* In-Ga-Zn oxide (amorphous, 4:1:1 metal atomic ratio), In atom (bonded to 6 O; 3.99 Å from the defect) at an O vacancy holding one H (charge +1; as H on metal; the missing O was bonded to 3 In and 1 Zn; nearest metals In at 2.0 Å, In at 2.2 Å, Zn at 2.3 Å, In at 2.4 Å and Zn at 3.2 Å): HSE06 on r2SCAN geometries (remark: such values missed their lab check, which had only other elements; a learned potential made the glass) ¹¹⁵In NMR quadrupolar coupling parameter C_Q 216 MHz
* BHF on Ir(211): rev-vdW-DF2 (remark: some starts fell apart, so it may be short-lived) q_ads (Bader) 0.06 e, work function shift on adsorption at 1 adsorbate per 1.09 nm² 0.35 eV, ω_max of the adsorbate (harmonic) 2418 cm^-1
* HBr on p(2×2)-O/Ru(0001), 0.25 ML O in hcp hollows, coverage 0.99 per nm², reacted: split into Br (on Ru) and H (on Ru), 1 Br-H bond opened: rev-vdW-DF2 (remark: not checked against measurements; other products may be lower) ΔE_ads, reactive, from the gas phase (exothermic < 0) -1.83 eV
* one additional H atom incorporated in an amorphous WSi2 matrix, in one cell, at the highest saddle of the easiest endless path, with nearby atoms W 1.82, W 1.85, Si 2.01, Si 2.05 Å away, without zero-point energy: PBEsol on rescaled r2SCAN geometries (remark: not checked against measurements; a cell of the glass isn't fully settled; for H in metallic glasses such barriers are mostly above the measured ones; a learned potential made the glass) per-atom permeation barrier relative to gaseous H2 0.82 eV, activation energy for diffusion Q_d 0.91 eV
* a 4-atom Al cluster on bare tetragonal W2N(001), of the β-Mo2N type, unreacted with the surface: r2SCAN+rVV10 (remark: this method missed its lab check; the program warned about an electronic state; the slab's magnetism may be an artefact; the surface is metastable, as it has a lower form) energy of the heaped or upright form less the flat-lying form 1.66 eV
* anatase TiO2 with 2 La for Ti and 1 Mo for Ti in 8 formula units, lowest arrangement found, stress-free, space group P1, the ideal anatase cell's axes a ≤ b: PBEsol (remark: not checked against measurements; the anatase cell is probably only metastable; the anatase cell is partly reconstructed) a 3.789 Å, lattice parameter b 3.903 Å, unit cell parameter c 10.842 Å, cell volume per formula unit 39.36 Å3, maximum lattice angle deviation from 90° 10.2 °
* substitutional Mo at a site 4.6 Å below the Nb(110) surface: r2SCAN+rVV10 on rescaled rev-vdW-DF2 geometries (remark: the same calculation in rev-vdW-DF2 missed its lab check on pure metals) substitutional formation energy E_form (Mo supplied by solid molybdenum, Nb removed to solid niobium) -0.28 eV
* neutral S atom interacting with a neutral Rh atom in vacuum, lowest electronic state found, relative to the separate atoms: scalar-relativistic CCSD(T) (remark: not checked against measurements) V(r = 0.7 Å) 457.6 eV, V(r = 0.8 Å) 281.5 eV, V(r = 0.9 Å) 168.3 eV, V(r = 1 Å) 100.1 eV, V(r = 1.1 Å) 59.77 eV, V(r = 1.2 Å) 35.51 eV
* the gas-phase dissociative ionization e⁻ + Rh(allyl)(CO)2 → Rh(allyl)(CO) + CO⁺ + 2 e⁻: B2GP-PLYP-D3(BJ)//ωB97X-D3(BJ) (remark: not checked against measurements) E_th (thermochemical, 0 K) 16.07 eV
* bare, unpassivated (10-10) GaN, surface N atom (bonded to 3 Ga, and to Mo of the adsorbate; 0.1 Å above the adsorbate-free surface's top heavy atom) beside reacted MoO2Cl2 (split into ClMoO2 (on Ga and N) and Cl (on Ga)), coverage 1.01 per nm²: HSE06 ΔSCF on r2SCAN+rVV10 geometries (remark: its lab check passed, but had no case like this; other products may be lower) BE(N 1s) relative to E_vac of the surface prior to adsorption (single-line experimental calibration) 402.57 eV, N 1s CLS relative to the substrate component 0.78 eV
* amorphous WO3 with 4.1 OH per nm² (a model of tungsten's native oxide), reaction HfCpCl3 → Hf(C5H5)Cl2* + Cl* (HfCpCl3 = trichloro(cyclopentadienyl)hafnium), 1.46 nm² cell: optB88-vdW//r2SCAN+rVV10 (remark: r2SCAN+rVV10 missed its lab check on barriers; one patch of a glass that a learned potential made) barrier height measured from the adsorbed state 1.18 eV, E_TS − E(separated reactants) -0.11 eV
* bare Si(001)-2×1 surface, reaction Si2H6(g) → Si2H5* + H* (dissociative adsorption) at the two atoms of one dimer (bare Ge and bare Ge), 2.36 nm² cell: rev-vdW-DF2//r2SCAN+rVV10 (remark: not checked against measurements) E_ads before reaction (negative = bound) -0.58 eV, reaction energy from separated reactants to product -1.60 eV
* Y,Gd-codoped polar orthorhombic (Pca2_1) Hf0.5Zr0.5O2 with Y on 3.12% and Gd on 3.12% of the cation sites and compensating vacancies on 1.56% of the O sites, stress-free, one quasi-random Hf15Zr15YGdO63 cell: HSE06 on r2SCAN+rVV10 geometries (remark: not checked against measurements; 4f levels left out) calculated VBM–CBM gap (counting any defect levels) 4.86 eV
* monoclinic HfO2 (P21/c), Au on Hf's site, charge -1, atom: O with 3 Hf at 2.04 to 2.16 Å, 3.0 Å from the defect: PBEsol ΔSCF on r2SCAN geometries (remark: such values missed their lab check) ΔE_B(O 1s) relative to the same site in the perfect lattice -0.99 eV, O 1s core-level binding energy shift relative to the average over O sites in the perfect crystal -0.76 eV
* *ScHBr2 + *H → *ScBr2 + *H2 on the mixed Al/Sc-terminated Al3Sc(111) surface: harmonic transition-state theory on RPBE//rev-vdW-DF2 (remark: the saddle is only one stage's, and another may be higher; DFT didn't follow the whole path) log10(k_f/s⁻¹) at 200 °C, per site at unit coverages 4.5, log10(k_f/s⁻¹) at 300 °C, per site at unit coverages 6.0, log10(k_f/s⁻¹) at 400 °C, per site at unit coverages 7.1, log10 of the site-normalized backward rate constant in s⁻¹ at unit coverages, 300 °C 8.9
* gas-phase DI channel e⁻ + TaF3(OH) → 2e⁻ + TaF2(OH)⁺ + F: CCSD(T)//ωB97X-D3(BJ) (remark: not checked against measurements) E_th (thermochemical, 0 K) 13.21 eV
* the gas-phase dissociative electron attachment e⁻ + AlMe3(AsH3) → AlMe2(AsH3)⁻ + CH3: ωB97M-V//ωB97X-D3(BJ) (remark: not checked against measurements) E_th (thermochemical, 0 K) 2.90 eV
* metathesis reaction Ir(CH2CHCH2)(CO)3 + AlH3 → IrH(CO)3 + AlH2(CH2CHCH2) in the gas phase: ωB97X-D3(BJ) entropy of the singlet transition state relative to the separated reactants at 298 K and 1 bar -137.7 J/(mol K), ZPE(TS) − ΣZPE(isolated reactants) for the singlet path 5.5 kJ mol⁻¹
* gas-phase reaction Ta(NtBu)(NMe2)3 + HF → Ta(NtBu)F(NMe2)2 + HNMe2: transition-state theory on PBE0-D3(BJ) (remark: not checked against measurements; the reactants first form a complex; the barrier from the reactants' complex may be much higher) decadic logarithm of the rate per molecule (s⁻¹) at T = 200 °C with 100 Pa of the co-reactant 6.1, decadic logarithm of the rate per molecule (s⁻¹) at T = 300 °C with 100 Pa of the co-reactant 5.5, decadic logarithm of the rate per molecule (s⁻¹) at T = 400 °C with 100 Pa of the co-reactant 5.1
* the reaction C2H5* → CH3CH* + H* on Cu(111): RPBE//rev-vdW-DF2 E_TS − E_IS, with the adsorbed reactant as initial state 1.24 eV
* In-Ga-Zn oxide (amorphous, 2:3:1 metal atomic ratio), O atom (bonded to 1 In, 1 Ga and 2 Zn; 2.75 Å from the defect) at an O vacancy holding one H (charge +1; as H on metal; the missing O was bonded to 1 In and 2 Ga; nearest metals Ga at 1.8 Å, In at 2.2 Å, Ga at 2.9 Å, Ga at 3.4 Å and Ga at 3.6 Å): r²SCAN (remark: not checked against measurements; a learned potential made the glass; includes a lasting rearrangement of the glass; without the cell's charged background, about 0.2 eV higher per unit of positive charge; with the core hole its sign may differ) ΔE_B(O 1s, initial state) with respect to the pristine-film O average 0.11 eV, defect-induced initial-state shift in the O 1s binding energy of the same atom -0.08 eV
* rock-salt Al0.67Sc0.33N doped with 8.33 at.% Gd (cation basis), stress-free, one quasi-random Al28Sc16Gd4N48 cell: LDA (remark: not checked against measurements) lattice constant a 4.273 Å
* a-InGaZnO4 cooled at a rate of 270 × 10¹² K/s, O atom (bonded to 1 In, 1 Ga and 2 Zn; 2.74 Å from the defect) at interstitial H (charge +1; as a hydroxyl; nearest metals In at 2.6 Å, In at 2.7 Å, In at 2.8 Å, Ga at 2.8 Å and Zn at 2.9 Å): r²SCAN (remark: not checked against measurements; a learned potential made the glass; includes a lasting rearrangement of the glass; without the cell's charged background, about 0.2 eV higher per unit of positive charge; with the core hole its sign may differ) ΔE_B(O 1s, initial state) with respect to the pristine-film O average 0.59 eV, defect-induced initial-state shift in the O 1s binding energy of the same atom 0.60 eV
* Mo1 Si2 (I4/mmm, #139), randomly distributed Si vacancies, 12.2 per 100 lattice sites, or 18% of the Si sites: r2SCAN on PBEsol geometries (remark: the lattice partly rebuilt itself on relaxing; a cell changed shape, which a film might not allow; not fully relaxed) N(E_F) 0.45 states/(eV atom)